Within r²SCAN+rVV10 with HSE06 band edges, Fm-3m CdO(100) on R-3c IrF3(10-11) is found to have a valence band step from IrF3 to CdO of -0.54 eV and a conduction band step from IrF3 to CdO of -2.90 eV. the osmium/InGaAs2 (001) interface was studied in r²SCAN, where its interfacial energy per unit area (γ_int) equals 1.83 J m⁻². R-3m Bi(01-15) on F-43m CdS(100) was studied in r²SCAN+rVV10 (remark: this method failed a lab check: work of separation), where its interface separation energy equals 0.37 J m⁻². Within r²SCAN, a gallium nitride channel with an amorphous B0.7Mg0.3O1.35 dielectric (remark: a learned potential made the glass) is found to have a dielectric layer mass density of 1.971 g/cc and a relative permittivity of the insulating film at optical frequencies of 2.144.